DFT (PBE) gives AlB2-type ScB2 (P6/mmm) (at 3 GPa) a (V − V0)/V0 of -1.518 %.
DFT (r2SCAN) gives Ti2Mo2CN (I-4m2) (at 6 GPa) a (V − V0)/V0 of -3.137 %.
DFT (r2SCAN) gives high tridymite (SiO2) (under an applied pressure of 2 GPa) a (V − V0)/V0 of -1.233 %.
DFT (r2SCAN) predicts that LiNbSe3 (R-3c) (under an applied pressure of 2 GPa) has a (V − V0)/V0 of -2.851 %.
PBE+D3(BJ) predicts that CdZrO2Br2 (P4mm) (under an applied pressure of 4 GPa) has a (V − V0)/V0 of -8.527 %.
DFT (PBEsol) gives shandite-type Ni3Sn2S2 (R-3m) (at 5 GPa) a (V − V0)/V0 of -4.900 %.
DFT (PBE) predicts that Mg5Zn3S8 (R3m) (under an applied pressure of 2.5 GPa) has a (V − V0)/V0 of -2.989 %.
PBE+D3(BJ) gives TaMoP2Cl2 (P-6m2) (under an applied pressure of 2 GPa) a (V − V0)/V0 of -2.932 %.
DFT (r2SCAN) predicts that Ruddlesden-Popper Sr2TiO4 (I4/mmm) (under an applied pressure of 2 GPa) has a (V − V0)/V0 of -1.381 %.
DFT (r2SCAN) gives Fe3SO6 (R3) (under an applied pressure of 5 GPa) a (V − V0)/V0 of -7.229 %.
DFT (PBEsol) gives In5P3As2 (R3m) (under an applied pressure of 3 GPa) a (V − V0)/V0 of -4.257 %.
DFT (r2SCAN) gives InGa2P2As (P3m1) (under an applied pressure of 2 GPa) a (V − V0)/V0 of -2.536 %.